According to DFT (r2SCAN), an In atom (bonded to 6 O; 2.81 Å from the defect) at interstitial H (charge +1; as a hydroxyl; nearest metals Zn at 2.5 Å, Zn at 2.5 Å, In at 2.8 Å, Zn at 3.4 Å and In at 3.5 Å) in low-density a-InGaZnO<sub>4</sub> model with ρ = 5.53 g·cm⁻³ (remark: such values missed their lab check, which had only other elements; a learned potential made the glass; the sign means little, as η is near 1) has a quadrupole coupling constant C_Q of ¹¹⁵In of -241 MHz and a η (EFG) of 0.98.
At the HSE06 on r²SCAN geometries level, an In atom (bonded to 6 O at 2.11 to 2.45 Å) in amorphous phase of In-Ga-Zn-O with 2:2:1 cation stoichiometry (quenched structure 4, no defects) (remark: such values missed their lab check, which had only other elements; a learned potential made the glass; the sign means little, as η is near 1) shows a quadrupole coupling constant C_Q of ¹¹⁵In of -157 MHz.
According to LAK on r²SCAN geometries, an In atom (bonded to 6 O; 3.86 Å from the defect) at interstitial H (charge -1; as a hydroxyl; nearest metals Zn at 2.3 Å, Ga at 2.5 Å, Zn at 2.6 Å, In at 2.8 Å and Zn at 2.9 Å) in amorphous phase of In-Ga-Zn-O with 4:2:3 cation stoichiometry (remark: such values missed their lab check, which had only other elements; a learned potential made the glass; it may ionize in a larger cell; metals trap two of the electrons, and in HSE06 such forms are almost never as stable as charge +1; includes a lasting rearrangement of the glass) has a quadrupole coupling constant C_Q of ¹¹⁵In of -170 MHz.
At the LAK on r²SCAN geometries level, an In atom (bonded to 6 O at 2.09 to 2.21 Å) in amorphous In-Ga-O with In:Ga = 3:1 (quenched structure 1, no defects) (remark: such values missed their lab check, which had only other elements; a learned potential made the glass) shows a quadrupole coupling constant C_Q of ¹¹⁵In of 135 MHz.
At the r²SCAN with semicore states level, an In atom (bonded to 6 O at 2.09 to 2.26 Å) in amorphous phase of In-Ga-Zn-O with 3:1:2 cation stoichiometry (quenched structure 2, no defects) (remark: such values missed their lab check, which had only other elements; a learned potential made the glass; the sign means little, as η is near 1) shows a quadrupole coupling constant C_Q of ¹¹⁵In of 131 MHz.
At the DFT (r2SCAN) level, an In atom (bonded to 5 O; 3.19 Å from the defect) at interstitial H (charge -1; as H on metal; nearest metals In at 1.9 Å, In at 1.9 Å, Zn at 2.7 Å, In at 3.2 Å and In at 3.3 Å) in amorphous phase of In-Ga-Zn-O with 3:2:1 cation stoichiometry (remark: such values missed their lab check, which had only other elements; a learned potential made the glass; usually not the lowest form at this charge) shows a quadrupole coupling constant C_Q of ¹¹⁵In of 176 MHz and a η (EFG) of 0.69.
At the HSE06 on r²SCAN geometries level, an In atom (bonded to 6 O at 2.12 to 2.28 Å) in amorphous In-Ga oxide (In:Ga = 1:2) (defect-free, quenched sample 1) (remark: such values missed their lab check, which had only other elements; a learned potential made the glass) shows a quadrupole coupling constant C_Q of ¹¹⁵In of 165 MHz.
At the LAK on r²SCAN geometries level, an In atom (bonded to 5 O and 1 H; to 6 O without the defect; 2.03 Å from the defect) at an O vacancy holding one H (charge +1; as H on metal; the missing O was bonded to 4 In; nearest metals In at 2.0 Å, In at 2.1 Å, In at 2.4 Å, In at 2.4 Å and In at 3.7 Å) in amorphous In2O3 (remark: such values missed their lab check, which had only other elements; a learned potential made the glass) shows a quadrupole coupling constant C_Q of ¹¹⁵In of 93 MHz.